Simulation summary

FE ZrO2(111) (Pca2_1) between (111)-oriented iridium plates with no voltage across them (6 cation planes thick, fcc Ir strained to fit the film, abrupt single-domain model, polarization counted from cubic fluorite, planes counted from the interface that the polarization points away from) was studied in r2SCAN+rVV10 (remark: not checked against measurements), where its polar cation–anion offset (out of plane, cation plane no. 1) equals 0.15 angstrom, its polar cation–anion offset (out of plane, cation plane no. 2) equals 0.19 angstrom, its polar cation–anion offset (out of plane, cation plane no. 3) equals 0.18 angstrom, its polar cation–anion offset (out of plane, cation plane no. 4) equals 0.18 angstrom, its polar cation–anion offset (out of plane, cation plane no. 5) equals 0.18 angstrom and its polar cation–anion offset (out of plane, cation plane no. 6) equals 0.24 angstrom. a shorted metal-ferroelectric-metal structure of Pca2_1 Hf0.5Zr0.5O2(111) with Ru(0001) as top and bottom electrodes (6 cation planes thick, ordered alloy, hcp Ru strained to fit the film, abrupt single-domain model, polarization counted from cubic fluorite, with Si in place of all the outermost cations at its top interface, polarized toward the top interface, planes counted from the interface that the polarization points away from) was studied in r2SCAN+rVV10 (remark: not checked against measurements; the film became distorted at an interface), where its polar cation–anion offset (out of plane, cation plane no. 1) equals 0.17 angstrom, its polar cation–anion offset (out of plane, cation plane no. 2) equals 0.20 angstrom, its polar cation–anion offset (out of plane, cation plane no. 3) equals 0.19 angstrom, its polar cation–anion offset (out of plane, cation plane no. 4) equals 0.19 angstrom, its polar cation–anion offset (out of plane, cation plane no. 5) equals 0.21 angstrom and its polar cation–anion offset (out of plane, cation plane no. 6) equals 0.24 angstrom. Within r2SCAN+rVV10, a wurtzite Al0.67Sc0.33N(0001) film sandwiched between two Pt(111) electrodes under short-circuit boundary conditions (8 cation planes thick, ordered alloy with zigzag chains of the rarer cation, fcc Pt strained to fit the film, abrupt single-domain model, with 1/3 N removed for each outermost cation at its top interface, polarized toward the top interface, planes counted from the interface that the polarization points away from) (remark: not checked against measurements) is found to have a polar cation–anion offset (out of plane, cation plane no. 1) of 0.39 angstrom, a polar cation–anion offset (out of plane, cation plane no. 2) of 0.46 angstrom, a polar cation–anion offset (out of plane, cation plane no. 3) of 0.45 angstrom, a polar cation–anion offset (out of plane, cation plane no. 4) of 0.45 angstrom, a polar cation–anion offset (out of plane, cation plane no. 5) of 0.46 angstrom and a polar cation–anion offset (out of plane, cation plane no. 6) of 0.46 angstrom. a (001)-oriented SrRuO3/P4mm-PbTiO3/SrRuO3 heterostructure with SrO-terminated electrodes under short-circuit boundary conditions (17 cation planes thick, ending in TiO2, cubic perovskite SrRuO3 strained to fit the film, abrupt single-domain model, with Zr in place of all the outermost cations at its top interface, polarized toward the top interface, planes counted from the interface that the polarization points away from) was studied in r2SCAN+rVV10 (remark: not checked against measurements), where its polar cation–anion offset (out of plane, cation plane no. 1) equals 0.25 angstrom, its polar cation–anion offset (out of plane, cation plane no. 2) equals 0.27 angstrom, its polar cation–anion offset (out of plane, cation plane no. 3) equals 0.23 angstrom, its polar cation–anion offset (out of plane, cation plane no. 4) equals 0.28 angstrom, its polar cation–anion offset (out of plane, cation plane no. 5) equals 0.23 angstrom and its polar cation–anion offset (out of plane, cation plane no. 6) equals 0.28 angstrom. Within r2SCAN+rVV10, the short-circuited IrO2(101)/wz-GaN(0001)/IrO2(101) heterostructure with each electrode terminated by its O plane (8 cation planes thick, rutile IrO2 strained to fit the film, single domain, planes counted from the interface that the polarization points away from) (remark: not checked against measurements; the electrode is strained by up to 5.6%; an interface reacted) is found to have a polar cation–anion offset (out of plane, cation plane no. 1) of 0.61 angstrom, a polar cation–anion offset (out of plane, cation plane no. 2) of 0.64 angstrom, a polar cation–anion offset (out of plane, cation plane no. 3) of 0.64 angstrom, a polar cation–anion offset (out of plane, cation plane no. 4) of 0.64 angstrom, a polar cation–anion offset (out of plane, cation plane no. 5) of 0.64 angstrom and a polar cation–anion offset (out of plane, cation plane no. 6) of 0.64 angstrom. Within r2SCAN+rVV10, (0001)-oriented wurtzite-type Al0.67Sc0.33N between Zr-terminated ZrB2(0001) electrodes at zero bias (8 cation planes thick, ordered alloy with zigzag chains of the rarer cation, AlB2-type ZrB2 strained to fit the film, abrupt single-domain model, planes counted from the interface that the polarization points away from) (remark: not checked against measurements) is found to have a polar cation–anion offset (out of plane, cation plane no. 1) of 0.67 angstrom, a polar cation–anion offset (out of plane, cation plane no. 2) of 0.56 angstrom, a polar cation–anion offset (out of plane, cation plane no. 3) of 0.54 angstrom, a polar cation–anion offset (out of plane, cation plane no. 4) of 0.55 angstrom, a polar cation–anion offset (out of plane, cation plane no. 5) of 0.55 angstrom and a polar cation–anion offset (out of plane, cation plane no. 6) of 0.56 angstrom. Within r2SCAN+rVV10, a short-circuited capacitor of tetragonal P4mm BaTiO3(001) with TiN(001) electrodes (16 cation planes thick, ending in TiO2 below and BaO above, rock-salt TiN strained to fit the film, abrupt single-domain model, polarized toward the top interface, planes counted from the interface that the polarization points away from) (remark: not checked against measurements; the electrode is strained by up to 6.1%) is found to have a polar cation–anion offset (out of plane, cation plane no. 1) of 0.13 angstrom, a polar cation–anion offset (out of plane, cation plane no. 2) of 0.10 angstrom, a polar cation–anion offset (out of plane, cation plane no. 3) of 0.13 angstrom, a polar cation–anion offset (out of plane, cation plane no. 4) of 0.11 angstrom, a polar cation–anion offset (out of plane, cation plane no. 5) of 0.12 angstrom and a polar cation–anion offset (out of plane, cation plane no. 6) of 0.10 angstrom. a (001)-oriented SrRuO3/P4mm-BaTiO3/SrRuO3 heterostructure with SrO-terminated electrodes under short-circuit boundary conditions (9 cation planes thick, ending in TiO2, cubic perovskite SrRuO3 strained to fit the film, abrupt single-domain model, polarity named as it started, planes counted from the interface that the polarization points away from) was studied in r2SCAN+rVV10 (remark: not checked against measurements; the film lost most of its polarization as it relaxed), where its polar cation–anion offset (out of plane, cation plane no. 1) equals 0.03 angstrom, its polar cation–anion offset (out of plane, cation plane no. 2) equals 0.00 angstrom, its polar cation–anion offset (out of plane, cation plane no. 3) equals 0.01 angstrom, its polar cation–anion offset (out of plane, cation plane no. 4) equals 0.01 angstrom, its polar cation–anion offset (out of plane, cation plane no. 5) equals 0.01 angstrom and its polar cation–anion offset (out of plane, cation plane no. 6) equals 0.01 angstrom. a (001)-oriented SrNbO3/P4mm-PbTiO3/SrNbO3 heterostructure with SrO-terminated electrodes under short-circuit boundary conditions (17 cation planes thick, ending in TiO2, cubic perovskite SrNbO3 strained to fit the film, abrupt single-domain model, planes counted from the interface that the polarization points away from) was studied in r2SCAN+rVV10 (remark: not checked against measurements), where its polar cation–anion offset (out of plane, cation plane no. 1) equals 0.36 angstrom, its polar cation–anion offset (out of plane, cation plane no. 2) equals 0.44 angstrom, its polar cation–anion offset (out of plane, cation plane no. 3) equals 0.33 angstrom, its polar cation–anion offset (out of plane, cation plane no. 4) equals 0.44 angstrom, its polar cation–anion offset (out of plane, cation plane no. 5) equals 0.32 angstrom and its polar cation–anion offset (out of plane, cation plane no. 6) equals 0.42 angstrom. a shorted BaTiO3-based FeCAP (P4mm phase, (001) orientation) with Pt(001) electrodes (17 cation planes thick, ending in TiO2, fcc Pt strained to fit the film, abrupt single-domain model, planes counted from the interface that the polarization points away from) was studied in r2SCAN+rVV10 (remark: not checked against measurements), where its polar cation–anion offset (out of plane, cation plane no. 1) equals 0.02 angstrom, its polar cation–anion offset (out of plane, cation plane no. 2) equals 0.09 angstrom, its polar cation–anion offset (out of plane, cation plane no. 3) equals 0.10 angstrom, its polar cation–anion offset (out of plane, cation plane no. 4) equals 0.09 angstrom, its polar cation–anion offset (out of plane, cation plane no. 5) equals 0.11 angstrom and its polar cation–anion offset (out of plane, cation plane no. 6) equals 0.09 angstrom. Within r2SCAN+rVV10, a shorted capacitor of wurtzite Al0.67Sc0.33N (0001) between Rh(110) electrodes (8 cation planes thick, ordered alloy with zigzag chains of the rarer cation, fcc Rh strained to fit the film, abrupt single-domain model, planes counted from the interface that the polarization points away from) (remark: not checked against measurements; the electrode is strained by up to 5.0%) is found to have a polar cation–anion offset (out of plane, cation plane no. 1) of 0.42 angstrom, a polar cation–anion offset (out of plane, cation plane no. 2) of 0.47 angstrom, a polar cation–anion offset (out of plane, cation plane no. 3) of 0.47 angstrom, a polar cation–anion offset (out of plane, cation plane no. 4) of 0.47 angstrom, a polar cation–anion offset (out of plane, cation plane no. 5) of 0.47 angstrom and a polar cation–anion offset (out of plane, cation plane no. 6) of 0.47 angstrom. a shorted capacitor of wurtzite Al0.67Sc0.33N (0001) between Cu(111) electrodes (8 cation planes thick, ordered alloy with zigzag chains of the rarer cation, fcc Cu strained to fit the film, abrupt single-domain model, planes counted from the interface that the polarization points away from) was studied in r2SCAN+rVV10 (remark: not checked against measurements), where its polar cation–anion offset (out of plane, cation plane no. 1) equals 0.49 angstrom, its polar cation–anion offset (out of plane, cation plane no. 2) equals 0.49 angstrom, its polar cation–anion offset (out of plane, cation plane no. 3) equals 0.50 angstrom, its polar cation–anion offset (out of plane, cation plane no. 4) equals 0.50 angstrom, its polar cation–anion offset (out of plane, cation plane no. 5) equals 0.50 angstrom and its polar cation–anion offset (out of plane, cation plane no. 6) equals 0.50 angstrom. Within r2SCAN+rVV10, a (001)-oriented SrIrO3/P4mm-KNbO3/SrIrO3 heterostructure with SrO-terminated electrodes under short-circuit boundary conditions (17 cation planes thick, ending in NbO2, cubic perovskite SrIrO3 strained to fit the film, abrupt single-domain model, planes counted from the interface that the polarization points away from) (remark: not checked against measurements) is found to have a polar cation–anion offset (out of plane, cation plane no. 1) of 0.12 angstrom, a polar cation–anion offset (out of plane, cation plane no. 2) of 0.09 angstrom, a polar cation–anion offset (out of plane, cation plane no. 3) of 0.12 angstrom, a polar cation–anion offset (out of plane, cation plane no. 4) of 0.08 angstrom, a polar cation–anion offset (out of plane, cation plane no. 5) of 0.12 angstrom and a polar cation–anion offset (out of plane, cation plane no. 6) of 0.07 angstrom. Within r2SCAN+rVV10, a shorted capacitor of wurtzite Al0.67Sc0.33N (0001) between Si-ended NiSi2(111) electrodes (8 cation planes thick, ordered alloy with zigzag chains of the rarer cation, fluorite-type NiSi2 strained to fit the film, abrupt single-domain model, polarized from bottom to top, with one N moved from the film's outermost layer into the electrode at the bottom interface, one per 83 Å², neutral cell, planes counted from the interface that the polarization points away from) (remark: not checked against measurements; an electrode reconstructed; the defect is spread over several sites) is found to have a polar cation–anion offset (out of plane, cation plane no. 1) of 0.46 angstrom, a polar cation–anion offset (out of plane, cation plane no. 2) of 0.51 angstrom, a polar cation–anion offset (out of plane, cation plane no. 3) of 0.51 angstrom, a polar cation–anion offset (out of plane, cation plane no. 4) of 0.51 angstrom, a polar cation–anion offset (out of plane, cation plane no. 5) of 0.51 angstrom and a polar cation–anion offset (out of plane, cation plane no. 6) of 0.50 angstrom. Within r2SCAN+rVV10, a shorted BaTiO3-based FeCAP (P4mm phase, (001) orientation) with Ir(001) electrodes (16 cation planes thick, ending in TiO2 below and BaO above, fcc Ir strained to fit the film, abrupt single-domain model, polarized away from the top interface, planes counted from the interface that the polarization points away from) (remark: not checked against measurements) is found to have a polar cation–anion offset (out of plane, cation plane no. 1) of 0.41 angstrom, a polar cation–anion offset (out of plane, cation plane no. 2) of 0.11 angstrom, a polar cation–anion offset (out of plane, cation plane no. 3) of 0.13 angstrom, a polar cation–anion offset (out of plane, cation plane no. 4) of 0.13 angstrom, a polar cation–anion offset (out of plane, cation plane no. 5) of 0.11 angstrom and a polar cation–anion offset (out of plane, cation plane no. 6) of 0.13 angstrom. Within r2SCAN+rVV10, a shorted KNbO3-based FeCAP (P4mm phase, (001) orientation) with Pd(001) electrodes (16 cation planes thick, ending in NbO2 below and KO above, fcc Pd strained to fit the film, abrupt single-domain model, polarized toward the top interface, planes counted from the interface that the polarization points away from) (remark: not checked against measurements) is found to have a polar cation–anion offset (out of plane, cation plane no. 1) of 0.10 angstrom, a polar cation–anion offset (out of plane, cation plane no. 2) of 0.14 angstrom, a polar cation–anion offset (out of plane, cation plane no. 3) of 0.18 angstrom, a polar cation–anion offset (out of plane, cation plane no. 4) of 0.13 angstrom, a polar cation–anion offset (out of plane, cation plane no. 5) of 0.18 angstrom and a polar cation–anion offset (out of plane, cation plane no. 6) of 0.12 angstrom. Within r2SCAN+rVV10, a wurtzite AlN(0001) film sandwiched between two Mo(110) electrodes under short-circuit boundary conditions (8 cation planes thick, bcc Mo strained to fit the film, abrupt single-domain model, polarized from bottom to top, with one N moved from the film's outermost layer into the electrode at the top interface, one per 42 Å², neutral cell, planes counted from the interface that the polarization points away from) (remark: not checked against measurements) is found to have a polar cation–anion offset (out of plane, cation plane no. 1) of 0.59 angstrom, a polar cation–anion offset (out of plane, cation plane no. 2) of 0.58 angstrom, a polar cation–anion offset (out of plane, cation plane no. 3) of 0.58 angstrom, a polar cation–anion offset (out of plane, cation plane no. 4) of 0.58 angstrom, a polar cation–anion offset (out of plane, cation plane no. 5) of 0.58 angstrom and a polar cation–anion offset (out of plane, cation plane no. 6) of 0.58 angstrom. a shorted capacitor of wurtzite Al0.75Y0.25N (0001) between Ta-ended TaN(111) electrodes (8 cation planes thick, ordered alloy with zigzag chains of the rarer cation, rock-salt TaN strained to fit the film, abrupt single-domain model, planes counted from the interface that the polarization points away from) was studied in r2SCAN+rVV10 (remark: not checked against measurements; the electrode is strained by up to 7.8%; an electrode reconstructed), where its polar cation–anion offset (out of plane, cation plane no. 1) equals 0.57 angstrom, its polar cation–anion offset (out of plane, cation plane no. 2) equals 0.59 angstrom, its polar cation–anion offset (out of plane, cation plane no. 3) equals 0.58 angstrom, its polar cation–anion offset (out of plane, cation plane no. 4) equals 0.57 angstrom, its polar cation–anion offset (out of plane, cation plane no. 5) equals 0.57 angstrom and its polar cation–anion offset (out of plane, cation plane no. 6) equals 0.58 angstrom. a CoAl(001)/BaTiO3(001)/CoAl(001) capacitor (P4mm film, Co-terminated electrodes) under short-circuit boundary conditions (thickness 17 cation planes, terminated by BaO, CoAl in the CsCl structure strained to match the ferroelectric, abrupt junctions, single-domain state, plane 1 at the interface that P points away from) was studied in r2SCAN+rVV10 (remark: not checked against measurements), where its polar cation–anion offset (out of plane, cation plane no. 1) equals 0.24 angstrom, its polar cation–anion offset (out of plane, cation plane no. 2) equals 0.06 angstrom, its polar cation–anion offset (out of plane, cation plane no. 3) equals 0.11 angstrom, its polar cation–anion offset (out of plane, cation plane no. 4) equals 0.10 angstrom, its polar cation–anion offset (out of plane, cation plane no. 5) equals 0.09 angstrom and its polar cation–anion offset (out of plane, cation plane no. 6) equals 0.10 angstrom. a wurtzite Al0.67Sc0.33N(0001) film sandwiched between two V(001) electrodes under short-circuit boundary conditions (8 cation planes thick, ordered alloy with zigzag chains of the rarer cation, bcc V strained to fit the film, single domain, planes counted from the interface that the polarization points away from) was studied in r2SCAN+rVV10 (remark: not checked against measurements; the electrode is strained by up to 5.4%; an interface reacted), where its polar cation–anion offset (out of plane, cation plane no. 1) equals 0.99 angstrom, its polar cation–anion offset (out of plane, cation plane no. 2) equals 0.48 angstrom, its polar cation–anion offset (out of plane, cation plane no. 3) equals 0.48 angstrom, its polar cation–anion offset (out of plane, cation plane no. 4) equals 0.48 angstrom, its polar cation–anion offset (out of plane, cation plane no. 5) equals 0.48 angstrom and its polar cation–anion offset (out of plane, cation plane no. 6) equals 0.48 angstrom. Within r2SCAN+rVV10, a short-circuited capacitor of tetragonal P4mm KNbO3(001) with TiC(001) electrodes (16 cation planes thick, ending in NbO2 below and KO above, rock-salt TiC strained to fit the film, abrupt single-domain model, polarized toward the top interface, planes counted from the interface that the polarization points away from) (remark: not checked against measurements; the electrode is strained by up to 8.1%) is found to have a polar cation–anion offset (out of plane, cation plane no. 1) of 0.14 angstrom, a polar cation–anion offset (out of plane, cation plane no. 2) of 0.07 angstrom, a polar cation–anion offset (out of plane, cation plane no. 3) of 0.12 angstrom, a polar cation–anion offset (out of plane, cation plane no. 4) of 0.07 angstrom, a polar cation–anion offset (out of plane, cation plane no. 5) of 0.12 angstrom and a polar cation–anion offset (out of plane, cation plane no. 6) of 0.07 angstrom. Within r2SCAN+rVV10, a (001)-oriented SrMoO3/P4mm-BaTiO3/SrMoO3 heterostructure with MoO2-terminated electrodes under short-circuit boundary conditions (17 cation planes thick, ending in BaO, cubic perovskite SrMoO3 strained to fit the film, abrupt single-domain model, planes counted from the interface that the polarization points away from) (remark: not checked against measurements) is found to have a polar cation–anion offset (out of plane, cation plane no. 1) of 0.11 angstrom, a polar cation–anion offset (out of plane, cation plane no. 2) of 0.10 angstrom, a polar cation–anion offset (out of plane, cation plane no. 3) of 0.10 angstrom, a polar cation–anion offset (out of plane, cation plane no. 4) of 0.10 angstrom, a polar cation–anion offset (out of plane, cation plane no. 5) of 0.09 angstrom and a polar cation–anion offset (out of plane, cation plane no. 6) of 0.10 angstrom. Within r2SCAN+rVV10, the short-circuited RhAl(001)/wz-Al0.67Sc0.33N(0001)/RhAl(001) heterostructure with each electrode terminated by its Rh plane (8 cation planes thick, ordered alloy with zigzag chains of the rarer cation, CsCl-type RhAl strained to fit the film, abrupt single-domain model, planes counted from the interface that the polarization points away from) (remark: not checked against measurements; the electrode is strained by up to 5.3%) is found to have a polar cation–anion offset (out of plane, cation plane no. 1) of 0.43 angstrom, a polar cation–anion offset (out of plane, cation plane no. 2) of 0.47 angstrom, a polar cation–anion offset (out of plane, cation plane no. 3) of 0.47 angstrom, a polar cation–anion offset (out of plane, cation plane no. 4) of 0.47 angstrom, a polar cation–anion offset (out of plane, cation plane no. 5) of 0.47 angstrom and a polar cation–anion offset (out of plane, cation plane no. 6) of 0.47 angstrom. Within r2SCAN+rVV10, a wurtzite AlN(0001) film sandwiched between two W(110) electrodes under short-circuit boundary conditions (6 cation planes thick, bcc W strained to fit the film, abrupt single-domain model, planes counted from the interface that the polarization points away from) (remark: not checked against measurements) is found to have a polar cation–anion offset (out of plane, cation plane no. 1) of 0.61 angstrom, a polar cation–anion offset (out of plane, cation plane no. 2) of 0.60 angstrom, a polar cation–anion offset (out of plane, cation plane no. 3) of 0.60 angstrom, a polar cation–anion offset (out of plane, cation plane no. 4) of 0.61 angstrom, a polar cation–anion offset (out of plane, cation plane no. 5) of 0.61 angstrom and a polar cation–anion offset (out of plane, cation plane no. 6) of 0.64 angstrom.